Calculations on the elementary step Ru(cyclo[C(CHCH3)CHCHCHCH])(ads) → Ru(ads) + cyclo[C(CHCH3)CHCHCHCH](ads) on the Ru(0001) surface with harmonic transition-state theory on optB88-vdW//rev-vdW-DF2 (remark: the same calculation in rev-vdW-DF2 missed its lab check on barriers; an adsorbate's ring lies on the surface, and has nearly left its metal; the barrier may be too low, as DFT didn't follow the whole path) yield a 200 °C forward rate constant, log10(k/s⁻¹) of 8.1, a 300 °C forward rate constant, log10(k/s⁻¹) of 8.9 and a 400 °C forward rate constant, log10(k/s⁻¹) of 9.6.
With harmonic transition-state theory on rev-vdW-DF2, we obtain for hydrogenation of the surface acac ligand to Hacac* by N2H4*, leaving NH2NH*, on Ir(100) (Hacac: acetylacetone (enol), acac: acetylacetonate) (remark: this method missed its lab check on barriers; the barrier may be too low, as DFT didn't follow the whole path) a log10 of the forward reaction rate per site in s⁻¹ at unit coverages and 200 °C of 5.8, a log10 of the forward reaction rate per site in s⁻¹ at unit coverages and 300 °C of 7.2, a log10 of the forward reaction rate per site in s⁻¹ at unit coverages and 400 °C of 8.1 and a log10 k_b (s⁻¹ per site, unit coverages) at 300 °C of 5.4.
Calculations on the reaction Rh(cod)(Cp)* → Rh(cod)* + (Cp)* on Rh(100) (cod: 1,5-cyclooctadiene) with harmonic transition-state theory on RPBE//rev-vdW-DF2 (remark: the path may rise further; only an estimate, as no saddle converged) yield a 200 °C forward rate constant, log10(k/s⁻¹) of 4.1, a 300 °C forward rate constant, log10(k/s⁻¹) of 5.5, a 400 °C forward rate constant, log10(k/s⁻¹) of 6.5, a log10 k_b (s⁻¹ per site, unit coverages) at 300 °C of -10.9 and a log10 of the fraction of gas-phase collisions with the surface that lead to reaction at 300 °C of -9.7.
With harmonic transition-state theory on r²SCAN+rVV10//rev-vdW-DF2, we obtain for Ti(CH3)Cl3(ads) → TiCl3(ads) + CH3(ads) on Si-terminated TiSi2(111) (C54 phase) precovered with 3.7×10¹⁴ N(CH3)2 per cm² (A = 1.36 nm²) (remark: the same calculation in rev-vdW-DF2 missed its lab check on clean surfaces' barriers; the barrier may be far too high, as the path may not begin at the reactant's lowest pose; may be too fast, as any rise to the separated fragments isn't counted) a 200 °C forward rate constant, log10(k/s⁻¹) of 5.3, a 300 °C forward rate constant, log10(k/s⁻¹) of 6.5 and a 400 °C forward rate constant, log10(k/s⁻¹) of 7.3.